First-principles data

- TiAl in P4/mmm, P migration by the interstitial mechanism: r2SCAN meta-GGA (remark: not checked against measurements; run without spin, though r2SCAN would give the crystal moments) classical energy barrier to three-dimensional migration (no ZPE) 1.73 eV, ZPE-corrected migration barrier for 3D diffusion 1.70 eV
- GaN, Ge replacing Ga next to the Ga vacancy (Ge_Ga–V_Ga), charge 0, spin 1, about C1 symmetry, nucleus: Ga with 4 N at 1.93 to 1.96 Å, 3.33 Å from the atom with the most spin: PBEsol on HSE06 geometries (remark: the isotropic part lacks core polarization) isotropic hf interaction constant a of ⁶⁹Ga -38.7 MHz, dipolar hyperfine coupling T(⁶⁹Ga) (A∥ = A_iso + 2T) 0.69 MHz
- MeSH adsorbed on Ru(0001), with a full layer of H in fcc hollows, undissociated, 0.99 molecules/nm²: r2SCAN+rVV10 (remark: not checked against measurements) adsorption energy (negative if bound) -0.40 eV
- amorphous BN with sp² bonding, reaction B-N + NH3 → B-NH2 + H-N of one molecule with one B-N bond, single typical site: bond length 1.46 Å, B under attack with 3 N neighbors, departing N with 3 B neighbors and angles to the bond of 106° and 128°: r2SCAN+rVV10 (remark: the glass is a bond-switching model; other bonds change too) ΔZPE of reaction (vs. free molecule + bare glass) 0.16 eV
- rearranged hydroxyl-terminated (OH) hexagonal La2O3(0001) slab in which F atoms replace 10.0 OH groups per nm², 1.20 nm² supercell: r2SCAN+rVV10 (remark: a rebuilt layer, which a real surface needn't reach; from a provisional projection) initial-state average ICOHP of the back bonds to O left unbroken, for surface La that gains 3 added F neighbours -3.50 eV, ⟨ICOHP⟩ of intact La–O backbonds, after modification, surface La with 3 added F -3.64 eV
- a-HfO2 slab with 6.7 surface OH per nm², reaction [C4H10O3P]H* + Hf(NEtMe)4 → [C4H10O3P]Hf(NEtMe)3* + HNEtMe (Hf(NEtMe)4 = tetrakis(ethylmethylamido)hafnium) at a full inhibitor layer of butylphosphonic acid (bound by BuPO3H2 + OH* → PC4H10O3* + H2O; 3.3 per nm²), A = 1.19 nm², P = 10 Pa: transition-state theory on ωB97M-V//r2SCAN+rVV10 (remark: not checked against measurements; from a constrained structure, not a true saddle; one patch of a glass that a learned potential made; with estimated vibrations) log10 of the net turnover frequency in s⁻¹ at 150 °C, neglecting competing reactions -3.6, log10 of the net turnover frequency in s⁻¹ at 250 °C, neglecting competing reactions -4.3, log10 of the net turnover frequency in s⁻¹ at 350 °C, neglecting competing reactions -4.7
- the reaction Ni(EtCp)2* → Ni(cyclo[C(CHCH3)CHCHCHCH])(EtCp)* + H* on Ni-terminated δ-Ni2Si(100) (axes b < a < c): harmonic transition-state theory on rev-vdW-DF2 (remark: this method missed its lab check on barriers) log10(k_1/s⁻¹), forward step, T = 200 °C 7.2, log10(k_1/s⁻¹), forward step, T = 300 °C 8.1, log10(k_1/s⁻¹), forward step, T = 400 °C 8.8, lg(k_rev/s⁻¹) at 300 °C, site-normalised, unit coverages -13.1, log10 of the reaction probability per gas-surface collision at 300 °C 0.0
- electron-attachment-induced fragmentation of vapor-phase CrO(OH) into Cr(OH)⁻ and neutral O: PBE0-D3(BJ)//ωB97X-D3(BJ) (remark: not checked against measurements) thermochemical threshold E_th(0 K) 4.47 eV
- non-crystalline In-Ga oxide of metal composition In:Ga = 1:1, Ga atom (bonded to 6 O; 3.74 Å from the defect) at an O vacancy holding one H (charge -1; as H on metal; the missing O was bonded to 3 In and 1 Ga; nearest metals Ga at 1.7 Å, In at 1.8 Å, In at 2.5 Å, Ga at 3.6 Å and Ga at 3.7 Å): r2SCAN meta-GGA (remark: not checked against measurements; a learned potential made the glass; metals trap two of the electrons, and in HSE06 such forms are almost never as stable as charge +1; without the cell's charged background, about 0.2 eV higher per unit of positive charge; with the core hole its sign may differ) initial-state chemical shift of the Ga 1s binding energy from its mean in the defect-free film 0.31 eV, initial-state Ga 1s core-level shift (CLS) from the same atom's binding energy in the pristine structure 0.03 eV
- Zn-Ge co-doped wurtzite GaN with 4.17% Zn and 4.17% Ge on the cation sites, zero stress, one Ga44Zn2Ge2N48 special quasirandom structure (SQS): DFT (PBEsol) (remark: the same calculation in HSE06 missed its lab check) calculated E_gap (counting any defect levels) 1.64 eV
- defect complex of an oxygen vacancy and an added nitrogen atom near the a-SiO2/a-InGaZnO4 heterointerface (model 2), 1.3 Å into the a-InGaZnO4 from interface 2: TASK (remark: one site in one model; the glass itself may hold the carrier; includes a wider rearrangement of the stack; the same calculation in HSE06 missed its lab check) defect level (+3/+2) above E_V of a-InGaZnO4 0.96 eV
- pair of neutral Sn atoms in vacuum, lowest electronic state found, relative to the separated-atom limit: scalar-relativistic PBE0 (remark: not checked against measurements) interaction energy at a separation of 1.4 Å 48.14 eV, interaction energy at a separation of 1.5 Å 31.19 eV, interaction energy at a separation of 1.6 Å 20.07 eV, interaction energy at a separation of 1.8 Å 7.711 eV, interaction energy at a separation of 2 Å 2.150 eV, interaction energy at a separation of 2.2 Å -0.591 eV